First-principles data

| Compound | System | Theory | Remark | Theoretical mean energy of the minority-spin In s level in the gap (above the valence band edge) [eV] | Theoretical bottom of the minority-spin In s level in the gap (above the valence band edge) [eV] | Theoretical top of the minority-spin In s level in the gap (above the valence band edge) [eV] | Filling of the minority-spin In s level in the gap [%] | Share on In of the minority-spin In s level in the gap [%] |
|---|---|---|---|---|---|---|---|---|
| ZnTe:In (F-43m, [In] = 1.1×10²¹ cm⁻³, 6.25% of the Zn sublattice) | periodic array of neutral dopants, at the undoped r2SCAN+rVV10 lattice, no spin-orbit coupling | TASK on r2SCAN geometries | not checked against measurements | 2.58 | 2.33 | 2.67 | 0.0 | 36 |